Os2Al3 [I4/mmm], free-standing [100] NW (diameter 0.75 nm), 10 atoms per repeat, as Al6Os4, 300 K, current along the wire, by projection on atomic spheres; r²SCAN (remark: magnetic here, unlike the bulk, perhaps spuriously; functionals differ widely on its moments; another spin state competes; another spin state is nearly tied, and may conduct very differently); share of the ballistic conductance (on the undercoordinated atoms): 99.0 %
cobalt [Fm-3m], free-standing [111] NW (diameter 0.83 nm), 31 atoms per repeat, 300 K, current along the wire, by projection on atomic spheres; PBEsol (remark: a lower magnetic state may have been missed); share of the ballistic conductance (on the undercoordinated atoms): 79.0 %
osmium [P6_3/mmc], substrate-free layer, 0.65 nm thick, parallel to the (0001) plane, 3 atomic layers, with 7.7 H atoms/nm² adsorbed in an ordered layer on the top face, 300 K, current along [11-20], by projection on atomic spheres; r²SCAN; share of the ballistic conductance (on the adsorbed H): 0.5 %; share of the ballistic conductance (layer 1 from the top): 39.0 %; share of the ballistic conductance (layer 2 from the top): 23.8 %; share of the ballistic conductance (layer 3 from the top): 36.7 %
titanium disilicide [Cmcm], free-standing [100] NW (diameter 1.36 nm), 36 atoms per repeat, as Ti12Si24, 300 K, current along the wire, by projection on atomic spheres; r²SCAN (remark: magnetic here, unlike the bulk, perhaps spuriously; functionals differ widely on its moments; its moments gain little, and may vanish with more k-points); share of the ballistic conductance (on the undercoordinated atoms): 71.0 %